Q: What does DFT-r2SCAN give for Cl_i–As_Si in elemental silicon (charge 0) (remark: such values missed their lab check; one k-point can split like atoms by about 0.3 eV; the frozen core may make Si's shifts 10 to 20% too large)?
A: The initial-state Si 2p binding-energy shift from the perfect crystal (mean over 2 atoms 2.4 Å from the defect's centre) is 0.18 eV, the initial-state Si 2p binding-energy shift from the perfect crystal (one atom 2.6 Å from the defect's centre) is 0.15 eV, the initial-state Si 2p binding-energy shift from the perfect crystal (one atom 3.3 Å from the defect's centre) is 0.35 eV, the initial-state Si 2p binding-energy shift from the perfect crystal (one atom 3.7 Å from the defect's centre) is 0.11 eV, the initial-state Si 2p binding-energy shift from the perfect crystal (mean over 2 atoms 3.9 Å from the defect's centre) is -0.12 eV and the initial-state Si 2p binding-energy shift from the perfect crystal (one atom 4.0 Å from the defect's centre) is -0.07 eV.

Q: What does DFT-r2SCAN give for the Σ3 (55-1)/(117)[1-10] asymmetric tilt grain boundary in rock-salt MgO?
A: The radius of the largest interstitial hole, to the nearest nucleus is 2.08 Å.